First-principles data

Q: What does HSE06 + spin-orbit coupling give for n-type conduction in CsLuW2O8 (P2/c, #13) (remark: The electrons are so heavy that they may hop rather than move in bands, which the calculation assumes)?
A: The Seebeck coefficient at 300 K (doping 1e+18 per cm³) is -699 μV/K, the Seebeck coefficient at 300 K (doping 1e+19 per cm³) is -501 μV/K, the Seebeck coefficient at 300 K (doping 1e+20 per cm³) is -304 μV/K and the Seebeck coefficient at 300 K (doping 1e+21 per cm³) is -119 μV/K.

Q: What does HSE06 + spin-orbit coupling give for holes in t-HfO2?
A: The Seebeck coefficient at 300 K (doping 1e+18 per cm³) is 755 μV/K, the Seebeck coefficient at 300 K (doping 1e+19 per cm³) is 558 μV/K, the Seebeck coefficient at 300 K (doping 1e+20 per cm³) is 364 μV/K and the Seebeck coefficient at 300 K (doping 1e+21 per cm³) is 190 μV/K.

Q: What does r2SCAN + spin-orbit coupling give for holes in CsAg(NO3)2 (C2/m, #12) (remark: The holes are so heavy that they may hop rather than move in bands, which the calculation assumes)?
A: The Seebeck coefficient at 300 K (doping 1e+18 per cm³) is 796 μV/K, the Seebeck coefficient at 300 K (doping 1e+19 per cm³) is 598 μV/K, the Seebeck coefficient at 300 K (doping 1e+20 per cm³) is 399 μV/K and the Seebeck coefficient at 300 K (doping 1e+21 per cm³) is 196 μV/K.

Task: estimate the r2SCAN + spin-orbit coupling result for n-type conduction in orthorhombic BaNi2P4 (remark: The undoped crystal's own electrons and holes change the coefficient by 10 μV/K or more up to 10²¹ per cm³ at 300 K, up to 10²¹ at 600 K and up to 10²¹ at 900 K, and the second set's often at heavier doping and lower temperature too. Those values, of which some even have their sign reversed, hang on the overlap, and on giving electrons and holes the same relaxation time. r2SCAN can close a real gap. HSE06 gives these bands no gap).
Answer: Seebeck coefficient at 300 K (doping 1e+18 per cm³) 6 μV/K, Seebeck coefficient at 300 K (doping 1e+19 per cm³) 6 μV/K, Seebeck coefficient at 300 K (doping 1e+20 per cm³) 6 μV/K and Seebeck coefficient at 300 K (doping 1e+21 per cm³) 6 μV/K

Task: estimate the HSE06 + spin-orbit coupling result for holes in Ag5BiSe4 (Immm).
Answer: Seebeck coefficient at 300 K (doping 1e+18 per cm³) 557 μV/K, Seebeck coefficient at 300 K (doping 1e+19 per cm³) 360 μV/K, Seebeck coefficient at 300 K (doping 1e+20 per cm³) 171 μV/K and Seebeck coefficient at 300 K (doping 1e+21 per cm³) 28 μV/K

Q: What does HSE06 + spin-orbit coupling give for holes in Sr2SiO4 (Fddd, #70)?
A: The Seebeck coefficient at 300 K (doping 1e+18 per cm³) is 696 μV/K, the Seebeck coefficient at 300 K (doping 1e+19 per cm³) is 498 μV/K, the Seebeck coefficient at 300 K (doping 1e+20 per cm³) is 304 μV/K and the Seebeck coefficient at 300 K (doping 1e+21 per cm³) is 126 μV/K.

Q: What does HSE06 + spin-orbit coupling give for holes in In4AsP3 (Amm2)?
A: The Seebeck coefficient at 300 K (doping 1e+18 per cm³) is 451 μV/K, the Seebeck coefficient at 300 K (doping 1e+19 per cm³) is 264 μV/K, the Seebeck coefficient at 300 K (doping 1e+20 per cm³) is 119 μV/K and the Seebeck coefficient at 300 K (doping 1e+21 per cm³) is 42 μV/K.

Q: What does HSE06 + spin-orbit coupling give for n-type conduction in AlGeSe (R-3m, #166)?
A: The Seebeck coefficient at 300 K (doping 1e+18 per cm³) is -552 μV/K, the Seebeck coefficient at 300 K (doping 1e+19 per cm³) is -355 μV/K, the Seebeck coefficient at 300 K (doping 1e+20 per cm³) is -167 μV/K and the Seebeck coefficient at 300 K (doping 1e+21 per cm³) is -45 μV/K.

Task: estimate the HSE06 + spin-orbit coupling result for n-type conduction in ordered BaSe1.5S0.5 (P1, #1).
Answer: Seebeck coefficient at 300 K (doping 1e+18 per cm³) -599 μV/K, Seebeck coefficient at 300 K (doping 1e+19 per cm³) -401 μV/K, Seebeck coefficient at 300 K (doping 1e+20 per cm³) -207 μV/K and Seebeck coefficient at 300 K (doping 1e+21 per cm³) -26 μV/K

Q: What does HSE06 + spin-orbit coupling give for holes in RhSbO4 (I41md, #109)?
A: The Seebeck coefficient at 300 K (doping 1e+18 per cm³) is 744 μV/K, the Seebeck coefficient at 300 K (doping 1e+19 per cm³) is 546 μV/K, the Seebeck coefficient at 300 K (doping 1e+20 per cm³) is 349 μV/K and the Seebeck coefficient at 300 K (doping 1e+21 per cm³) is 165 μV/K.

Task: estimate the HSE06 + spin-orbit coupling result for holes in Sr3Sc2Bi4 (C2/m, #12).
Answer: Seebeck coefficient at 300 K (doping 1e+18 per cm³) 494 μV/K, Seebeck coefficient at 300 K (doping 1e+19 per cm³) 299 μV/K, Seebeck coefficient at 300 K (doping 1e+20 per cm³) 128 μV/K and Seebeck coefficient at 300 K (doping 1e+21 per cm³) 27 μV/K

Q: What does HSE06 + spin-orbit coupling give for holes in Ca4GeS5 (I4, #79)?
A: The Seebeck coefficient at 300 K (doping 1e+18 per cm³) is 627 μV/K, the Seebeck coefficient at 300 K (doping 1e+19 per cm³) is 428 μV/K, the Seebeck coefficient at 300 K (doping 1e+20 per cm³) is 233 μV/K and the Seebeck coefficient at 300 K (doping 1e+21 per cm³) is 48 μV/K.